* monoclinic HgZnSTe (No. 3): PET-MAD-S 1.6+D3(BJ) (machine-learned potential) shear modulus (Hill average) 18.62 GPa, Young's modulus (Hill average) 48.92 GPa, Poisson's ratio (Hill average) 0.313
* SnPbHgO2Cl2 (Cm): MS1 (remark: doubtful: the cell and its end members may not have kept one structure) energy of mixing from Pb2HgO2Cl2 and Sn2HgO2Cl2 in the C2/m structure -2.447 meV/atom
* trigonal WMo2AlN4 (No. 156), (11-20) surface, 4.4 Å film: r2SCAN+SOC work function 3.8 eV
* tetragonal Mn3RhN (No. 115), cobalt-on-rhodium substitution, 1 in 8: r2SCAN substitution energy 1.3 eV
* orthorhombic Ga4AlPSb4 (No. 44): PBEsol volume 27 Å³ per atom
* monoclinic IrSnSe (No. 14), (100) surface, 11.8 Å film: mTASK ionization energy 3.9 eV
* monoclinic MgCdZn2Si2O8 (No. 6): PBEsol mean distance from Cd to its 7 nearest neighbours 2.363 Å, mean distance from Mg to its 7 nearest neighbours 2.169 Å
* monoclinic Y4RuIr (No. 15), tantalum-on-yttrium substitution (12-fold site), 1 in 16: optB88-vdW (remark: doubtful: it includes the strain energy of another functional's geometry) substitution energy 1.2 eV
* tetragonal Sn4GeTe5 (No. 79), (100) surface, 4.9 Å film: PBEsol ionization energy 4.3 eV
* tetragonal CaNiSi3 (No. 107): r2SCAN+rVV10 density of states within about 0.4 eV of the Fermi level 0.262 states/eV per atom
* hexagonal Ba2Ga3Ge (No. 191): OFR2 density of states within about 0.4 eV of the Fermi level 0.454 states/eV per atom
* CoAg3Cu2 (C2/m): PBEsol volume 14 Å³ per atom
* tetragonal Fe8Co (No. 139), (100) surface, 8.4 Å film: PBEsol density of states within about 0.2 eV of the Fermi level 1.244 states/eV per atom, spin polarisation near the Fermi level -44.10 %, largest spin moment on one atom 2.936 μB
* monoclinic AgAs2 (No. 14): PBEsol (remark: without LO-TO splitting) highest zone-center phonon 264 cm⁻¹
* Bi4SeTe5 (P2/m): r2SCAN+D4 (remark: doubtful) extinction coefficient at 589 nm 3.434
* tetragonal Co2Pt3 (No. 139), (110) surface, 3.8 Å film: r2SCAN+SOC work function 5.2 eV
* Al5PSb4 (R3m): LDA theoretical band gap 0.3 eV
* trigonal GeGaSbSe (No. 156): HSE06+D3 (remark: doubtful: the cells may differ in a second way, such as a distortion that only some of them made, so their differences needn't come from the stated change) theoretical smallest direct gap 1.034 eV, hole mass (harmonic mean over directions) 0.394 m_e
* monoclinic Nb2V5Mo5 (No. 12), neutral vanadium antisite on the niobium site, 36-atom cell, from the pure elements: MACE-MPA-0 (machine-learned potential) formation energy 0.0 eV
* tetragonal Y4Cd2MgZnAs4O4 (No. 121): MS-PBEl (remark: doubtful: it includes the strain energy of another functional's geometry) formation energy -1.8 eV per atom
* trigonal NbW3S6Te2 (No. 156), nitrogen-on-sulfur substitution (site 2 of 6), 1 in 18: rVV10 substitution energy 1.7 eV
* VCr5 (Cmmm), (010) surface, 12.0 Å film: r2SCAN+rVV10 theoretical band gap 0.0 eV
* monoclinic Ta2CoSi2 (No. 12), manganese-on-cobalt substitution, 1 in 6: PBEsol density of states within about 0.4 eV of the Fermi level 0.537 states/eV per atom
* orthorhombic Hf2TiIr2PdZnIn2 (No. 38): PBEsol volume 17 Å³ per atom
* cubic ScHfIrRh (No. 216), neutral iridium antisite on the hafnium site, 32-atom cell, from the pure elements: PET-OMat-S (machine-learned potential) formation energy 1.8 eV
* tetragonal Au8Sn (No. 139), (100) surface, 8.8 Å film: PET-OMAD-S (machine-learned potential) surface energy 1.1 J/m²
* monoclinic VMoAs4 (No. 8), (010) surface, 8.2 Å film: r2SCAN+SOC (remark: doubtful: it includes the strain energy of another functional's geometry) surface energy 1.5 J/m²
* orthorhombic Pd6AuIn5 (No. 71): PET-MAD-S 1.6 (machine-learned potential) bulk modulus 121 GPa
* tetragonal Cs4PtO4 (No. 87), fluorine-on-oxygen substitution, 1 in 16: PBEsol substitution energy -2.0 eV
* orthorhombic Ni5Al3 (No. 55), (100) surface, 7.4 Å film: r2SCAN+rVV10 work function 4.5 eV
* monoclinic MnFeAlB2 (No. 12): PBEsol mean distance from Mn to its 6 nearest neighbours 2.119 Å, mean distance from Fe to its 6 nearest neighbours 2.140 Å
* tetragonal EuRu2As2 (No. 139), (101) surface, 3.9 Å film: PBEsol surface energy 1.6 J/m²